Computed values

Zn₂RuHf₃ in P4/mmm, 99Ru Mössbauer spectrum / DFT (r2SCAN) / chemical isomer shift of Ru relative to ruthenium metal -0.01 mm/s / ruthenium nuclear quadrupole coupling e²Qq -0.22 mm/s / electric field gradient (EFG) Vzz at ruthenium nuclei -2.78 ×10²¹ V/m² / Ru-site field-gradient asymmetry parameter 0.00
SnRuSc in Cmcm, 99Ru Mössbauer spectrum / DFT (r2SCAN) / chemical isomer shift of Ru relative to ruthenium metal -0.46 mm/s / ruthenium nuclear quadrupole coupling e²Qq 0.18 mm/s / electric field gradient (EFG) Vzz at ruthenium nuclei 2.37 ×10²¹ V/m² / Ru-site field-gradient asymmetry parameter 0.23
ThRu2B2 in Fddd, 99Ru Mössbauer spectrum / DFT (r2SCAN) / chemical isomer shift of Ru relative to ruthenium metal 0.03 mm/s / ruthenium nuclear quadrupole coupling e²Qq 0.91 mm/s / electric field gradient (EFG) Vzz at ruthenium nuclei 11.8 ×10²¹ V/m² / Ru-site field-gradient asymmetry parameter 0.28
AgRuTi₄ in P4/mmm, 99Ru Mössbauer spectrum / DFT (r2SCAN) / chemical isomer shift of Ru relative to ruthenium metal 0.08 mm/s / ruthenium nuclear quadrupole coupling e²Qq 0.17 mm/s / electric field gradient (EFG) Vzz at ruthenium nuclei 2.19 ×10²¹ V/m² / Ru-site field-gradient asymmetry parameter 0.00
Sc2RuAu in P4/mmm, 99Ru Mössbauer spectrum / DFT (r2SCAN) / chemical isomer shift of Ru relative to ruthenium metal -0.14 mm/s / ruthenium nuclear quadrupole coupling e²Qq -0.55 mm/s / electric field gradient (EFG) Vzz at ruthenium nuclei -7.08 ×10²¹ V/m² / Ru-site field-gradient asymmetry parameter 0.00
RuHg₂RbBr₈ in P1̄, 99Ru Mössbauer spectrum / r2SCAN+rVV10 / chemical isomer shift of Ru relative to ruthenium metal -0.65 mm/s / ruthenium nuclear quadrupole coupling e²Qq -1.38 mm/s / electric field gradient (EFG) Vzz at ruthenium nuclei -17.8 ×10²¹ V/m² / Ru-site field-gradient asymmetry parameter 0.23
ZnRhRuSi in F4̄3m, 99Ru Mössbauer spectrum / DFT (r2SCAN) / chemical isomer shift of Ru relative to ruthenium metal -0.56 mm/s / ruthenium nuclear quadrupole coupling e²Qq 0.00 mm/s
GaZn₂RuSr in P4/mmm, 99Ru Mössbauer spectrum / DFT (r2SCAN) / chemical isomer shift of Ru relative to ruthenium metal -0.20 mm/s
Au₂RuY₈ in C2/m, 99Ru Mössbauer spectrum / DFT (r2SCAN) / chemical isomer shift of Ru relative to ruthenium metal 0.09 mm/s / ruthenium nuclear quadrupole coupling e²Qq -0.39 mm/s / electric field gradient (EFG) Vzz at ruthenium nuclei -5.00 ×10²¹ V/m² / Ru-site field-gradient asymmetry parameter 0.25
Rh₉RuFe₂ in P4/mmm, 99Ru Mössbauer spectrum / DFT (r2SCAN) / chemical isomer shift of Ru relative to ruthenium metal -0.08 mm/s / ruthenium nuclear quadrupole coupling e²Qq -0.06 mm/s / electric field gradient (EFG) Vzz at ruthenium nuclei -0.74 ×10²¹ V/m² / Ru-site field-gradient asymmetry parameter 0.00
Sn₂RuY₂ in C2/m, 99Ru Mössbauer spectrum / DFT (r2SCAN) / chemical isomer shift of Ru relative to ruthenium metal -0.35 mm/s / ruthenium nuclear quadrupole coupling e²Qq 0.46 mm/s / electric field gradient (EFG) Vzz at ruthenium nuclei 5.98 ×10²¹ V/m² / Ru-site field-gradient asymmetry parameter 0.04
GaIrRuGe in F4̄3m, 99Ru Mössbauer spectrum / DFT (r2SCAN) / chemical isomer shift of Ru relative to ruthenium metal -0.70 mm/s / ruthenium nuclear quadrupole coupling e²Qq 0.00 mm/s
RuBa₂K₃O₆ in C2/m, 99Ru Mössbauer spectrum / DFT (r2SCAN) / chemical isomer shift of Ru relative to ruthenium metal -0.09 mm/s / ruthenium nuclear quadrupole coupling e²Qq 0.04 mm/s / electric field gradient (EFG) Vzz at ruthenium nuclei 0.46 ×10²¹ V/m² / Ru-site field-gradient asymmetry parameter 0.96
FeRu2Ir6 in C2/m, 99Ru Mössbauer spectrum / DFT (r2SCAN) / chemical isomer shift of Ru relative to ruthenium metal -0.14 mm/s / ruthenium nuclear quadrupole coupling e²Qq 0.12 mm/s / electric field gradient (EFG) Vzz at ruthenium nuclei 1.58 ×10²¹ V/m² / Ru-site field-gradient asymmetry parameter 0.96
Ba2RuH6 in Fm-3m, 99Ru Mössbauer spectrum / DFT (r2SCAN) / chemical isomer shift of Ru relative to ruthenium metal -0.22 mm/s / ruthenium nuclear quadrupole coupling e²Qq 0.00 mm/s
RuCrLaP₂ in I4̄m2, 99Ru Mössbauer spectrum / DFT (r2SCAN) / chemical isomer shift of Ru relative to ruthenium metal -0.36 mm/s / ruthenium nuclear quadrupole coupling e²Qq 0.31 mm/s / electric field gradient (EFG) Vzz at ruthenium nuclei 3.94 ×10²¹ V/m² / Ru-site field-gradient asymmetry parameter 0.00